DFT results

Q: What does PET-OMat-S (machine-learned potential) give for AlCu2ScO4 (P-3m1) (remark: without LO-TO splitting)?
A: The highest phonon wavenumber at q = 0 (without LO–TO splitting) is 735 cm-1.